First-principles data

intermetallic TaRu3 (space group R-3m), (0001)-oriented surface, 15.4 Å film by r²SCAN -> density of states within about 0.2 eV of the Fermi energy 0.955 states/eV per atom
titanium ruthenium antimonide (Ti5Ru6Sb) (space group Immm), (001)-oriented surface, 19.6 Å film by HSEsol -> density of states within about 0.2 eV of the Fermi energy 0.368 states/eV per atom
intermetallic La4Pd2Ag5 (space group P2/m), (100)-oriented surface, 7.4 Å film by r²SCAN -> density of states within about 0.2 eV of the Fermi energy 0.680 states/eV per atom
intermetallic NbRh5, (100)-oriented film, about 8 Å thick by HSE06 -> density of states within about 0.2 eV of the Fermi energy 0.876 states/eV per atom